Simulation summary

formula & space group & theory & average Bader volume of Hf [Å³] & average Bader volume of Sn [Å³] & average Bader volume of P [Å³] \\
\hline
Hf$_{2}$PSn & #194 & r2SCAN & 15.0 & 29.7 & 22.3 \\